First-principles data

At the MACE-MPA-0 (machine-learned potential) level, BaGaAlSe4 in P4/nbm (-1.5% biaxial strain in the (001) plane) (remark: without LO-TO splitting) shows an ω_max(Γ) of 369 cm-1. At the PET-MAD-S 1.6+D3(BJ) (machine-learned potential) level, Si₃H₁₂GaN in R3m (remark: without LO-TO splitting) shows an ω_max(Γ) of 2291 cm-1. At the r2SCAN level, Cd2Mn3SSe4 in R3m (on the lattice of Cd2Zn3SSe4) (remark: without LO-TO splitting) shows an ω_max(Γ) of 339 cm-1. According to MACE-MPA-0 (machine-learned potential), In₂CO in I4̄2d (remark: without LO-TO splitting) has an ω_max(Γ) of 548 cm-1.